First-principles data

Q: What does HSE06 + Boltzmann transport with a constant mean free path give for Chevrel-phase AgMo6S8 (r2SCAN structure) (remark: the same calculation in r2SCAN missed its lab check)?
A: The apparent carrier density 1/(e·abs(⟨RH⟩)) at 295 K is 1.66 ×10²² cm⁻³ and the μH/λ at 295 K (mean free path λ in nm) is 1.02 cm²/Vs.

Task: estimate the r2SCAN result for a Zn atom (neighbours O at 1.95, 1.98 and 2.04 Å; nearest metal Zn at 2.81 Å; 1.84 Å from the defect) with the most spin in its sphere at an O vacancy (charge +1; the missing O was bonded to 2 In and 2 Zn; nearest metals Zn at 1.8 Å, In at 2.1 Å, Zn at 2.2 Å, In at 2.9 Å and Zn at 3.0 Å) in In-Zn-O in the amorphous phase (In:Zn at. ratio 1:3) (remark: a learned potential made the glass; it may ionize in a larger cell; this form is never the stable one in HSE06).
Answer: integrated s spin density within the atom's PAW sphere 0.064 electrons, p-projected spin density integrated over the atomic PAW sphere 0.050 electrons and d contribution to the atomic spin moment inside the PAW sphere -0.003 electrons

Q: What does ωB97M-V//ωB97X-D3(BJ) give for the reaction B(NH3)(g) → B(g) + NH3(g) (remark: not checked against measurements; the neutral has a lower form)?
A: The bond dissociation energy at 0 K is 0.54 eV.

Q: What does HSE06 on r2SCAN geometries give for a Ga atom (neighbours O at 1.81, 1.81 and 1.81 Å; nearest metal Ga at 2.73 Å; 1.76 Å from the defect) at an O vacancy (charge +1; the missing O was bonded to 2 Ga and 1 Zn; nearest metals Ga at 1.6 Å, Ga at 1.8 Å, Zn at 2.5 Å, Ga at 3.4 Å and Zn at 3.5 Å) in amorphous In-Ga-Zn oxide (In:Ga:Zn = 1:3:6) (remark: not checked against measurements; a learned potential made the glass; this method's Ga and In couplings were 30 to 70% too small in two measured radicals; the isotropic part lacks core polarization; this form is never the stable one in HSE06)?
A: The isotropic hyperfine parameter for ⁶⁹Ga is 526 MHz, the smallest-magnitude ⁶⁹Ga A-tensor principal value is 469 MHz, the intermediate-magnitude ⁶⁹Ga A-tensor principal component is 469 MHz and the ⁶⁹Ga hyperfine tensor eigenvalue of greatest magnitude is 640 MHz.

Q: What does r2SCAN+rVV10 give for an unsupported (001) nanosheet comprising 8 cationic layers of m-Hf0.5Zr0.5O2 (P21/c) (Hf and Zr in alternate planes, in-plane lattice relaxed, with areas as cut, bare) (remark: not checked against measurements)?
A: The average net cation charge from Bader analysis in cation layer 1, counted from the termination with the higher vacuum level is 2.60 e, the average net cation charge from Bader analysis in cation layer 2, counted from the termination with the higher vacuum level is 2.66 e, the average net cation charge from Bader analysis in cation layer 3, counted from the termination with the higher vacuum level is 2.66 e, the average net cation charge from Bader analysis in cation layer 4, counted from the termination with the higher vacuum level is 2.66 e, the average net cation charge from Bader analysis in cation layer 5, counted from the termination with the higher vacuum level is 2.66 e and the average net cation charge from Bader analysis in cation layer 6, counted from the termination with the higher vacuum level is 2.66 e.

Q: What does HSE06-D3//r2SCAN+rVV10 give for AlMe2Cl adsorbed on bare amorphous Al2O3 (coverage 0.90 per nm², reacted: split into AlC2H6 (on Al and O) and Cl (on Al), 1 Al-Cl bond opened) (remark: not checked against measurements; one small patch, and a learned potential made the glass; counts from the monomer, though the vapour can be largely dimers; other products may be lower)?
A: The energy change on reactive adsorption of the gas-phase molecule (negative if exothermic) is -3.37 eV.

Q: What does harmonic transition-state theory on rev-vdW-DF2 give for the reaction Ru(EtCp)(dmpd)* → Ru(EtCp)* + dmpd* on Ru(0001) precovered with 10.1 H per nm² (1.59 nm² cell, dmpd: 2,4-dimethylpentadienyl) (remark: this method missed its lab check on clean surfaces' barriers; the search may have missed a lower arrangement of the layer; only an estimate, as no saddle converged; may be too fast, as any rise to the separated fragments isn't counted; further bonds break past the saddle)?
A: The log10(k1/s⁻¹), forward step, T = 200 °C is 6.9, the log10(k1/s⁻¹), forward step, T = 300 °C is 8.0 and the log10(k1/s⁻¹), forward step, T = 400 °C is 8.8.

Q: What does rev-vdW-DF2 give for the band of the O-H stretch of weakly hydrogen-bonded OH bonded to Si (the lower in wavenumber of 2 such; one mode per cell) at the reacting site before the step O-HfCl3* + N2H4 → O-HfCl2(NHNH2)* + HCl (earlier: HfCl4 binds at O-H and loses Cl as HCl) on OH-terminated α-cristobalite SiO2(101) with 4.9 single Si-OH groups per nm² (1.6 nm² cell) (remark: such values missed their lab check in r2SCAN+rVV10)?
A: The ν̃_harm is 3487 cm^-1.

Task: estimate the r2SCAN+rVV10 result for Hf(NMe2)4 on the clean W(110) surface (coverage 0.88 per nm², reacted: split into HfC8H23N4 (on W) and H (on W), 1 C-H bond opened) (remark: this method missed its lab check; other products may be lower).
Answer: energy change on reactive adsorption of the gas-phase molecule (negative if exothermic) -5.07 eV

Task: estimate the scalar-relativistic r2SCAN result for a free pair of neutral sulfur and germanium atoms (lowest electronic state found).
Answer: highest occupied one-electron energy level at an internuclear separation of 1.1 Å -4.64 eV, highest occupied one-electron energy level at an internuclear separation of 1.2 Å -5.07 eV, highest occupied one-electron energy level at an internuclear separation of 1.3 Å -5.49 eV, highest occupied one-electron energy level at an internuclear separation of 1.4 Å -5.87 eV, highest occupied one-electron energy level at an internuclear separation of 1.5 Å -6.21 eV and highest occupied one-electron energy level at an internuclear separation of 1.6 Å -6.49 eV

Task: estimate the r2SCAN result for an In atom (with a share of the trapped electrons; neighbours O at 2.20, 2.20, 2.25 and 2.31 Å; nearest metal In at 2.99 Å; 1.68 Å from the defect) at an O vacancy (charge 0; the missing O was bonded to 3 In; nearest metals In at 1.7 Å, In at 2.1 Å, In at 2.1 Å, In at 3.1 Å and In at 3.6 Å) in amorphous In-Ga-Zn-O (In:Ga:Zn = 10:1:1) (remark: such values missed their lab check, which had only other elements; a learned potential made the glass).
Answer: QCC C_Q for In-115 240 MHz and asymmetry parameter η of the electric field gradient tensor 0.68

Q: What does r2SCAN+rVV10//rev-vdW-DF2 give for the reaction Ti(N(CH3)2)2N* → Ti(N(CH3)2)2* + N* on N/Ti-terminated TiN(100) (remark: the same calculation in rev-vdW-DF2 missed its lab check; the program warned about an electronic state)?
A: The activation energy (Ea) relative to the adsorbed reactant state is 3.28 eV.

Q: What does r2SCAN+rVV10 give for ZrO2, polar orthorhombic phase (Pca21) ((111) film at +2% biaxial strain, uniform polarization reversal through the tetragonal structure) (remark: this method missed its lab check; real films switch at far lower fields)?
A: The forward-switching intrinsic Ec, from the steepest gradient of the energy–polarization path is 8.3 MV/cm and the backward-switching intrinsic Ec, from the steepest gradient of the energy–polarization path is 8.3 MV/cm.

Task: estimate the LAK on r2SCAN geometries result for an O atom (bonded to 2 In and 2 Ga; to 1 In and 2 Ga without the defect; 2.74 Å from the defect) at an O vacancy (charge 0; the missing O was bonded to 1 In and 2 Ga; nearest metals Ga at 1.6 Å, Ga at 1.7 Å, In at 2.0 Å, Ga at 3.0 Å and Ga at 3.3 Å) in amorphous In-Ga-Zn-O (In:Ga:Zn = 1:4:1) (remark: such values missed their lab check; a learned potential made the glass).
Answer: ¹⁷O quadrupolar coupling constant C_Q -3.03 MHz

Q: What does transition-state theory on r2SCAN+rVV10 give for bis(ethylcyclopentadienyl)ruthenium adsorbed on a full inhibitor layer of butanethiol (bound by BuSH → C4H9S* + ½ H2; 6.1 per nm²), less one molecule per cell, on bare Co(0001) (1.47 nm² cell) (remark: not checked against measurements; with estimated vibrations)?
A: The base-10 logarithm of the rate constant for desorption of the intact molecule in s⁻¹ at 150 °C is 12.6.

Task: estimate the LAK with a full core hole on r2SCAN geometries result for the mean spectrum of 8 random O atoms in amorphous In-Ga-Zn-O (In:Ga:Zn = 3:1:1) (defect-free, quenched sample 4, 1 eV broadening, energy scale calibrated to ZnO's measured peak) (remark: such values missed their lab check; a learned potential made the glass).
Answer: rising-edge energy at 0.25 Mb in the O K-edge absorption spectrum 531.75 eV, O K-edge XAS centroid (528–548 eV) 538.38 eV, O K-edge NEXAFS peak position (1st of 2) 533.7 eV and E_peak (O K-edge XAS, 2nd of 2 peaks) 537.0 eV